Calculated properties

With r2SCAN+rVV10, we obtain for a C atom (bonded to 2 H, C and Al; C-C 1.53 Å, C-Al 1.98 Å) of intact adsorbed AlEt3 on (101) surface of α-cristobalite SiO2 bearing 2.4 trimethylsiloxy and 2.4 OH groups per square nanometer (coverage 0.61 per nm²) (remark: one of several forms of this termination) an internuclear distance of the carbon-hydrogen bond of 1.10 Å and a height h above the top non-H atom of the adsorbate-free slab of -1.5 Å.